First-principles data

We ran LDA on r2SCAN+rVV10 geometries on a shorted metal-ferroelectric-metal structure of Pca2_1 HfO₂(001) with Mo(110) as top and bottom electrodes (8 cation planes thick, bcc Mo strained to fit the film, abrupt single-domain model, polarization counted from cubic fluorite, with 1/2 H added for each outermost cation at its top interface, polarized away from the top interface) (remark: not checked against measurements) and found that its top-interface n-type SBH change from its stoichiometric value is -0.11 eV.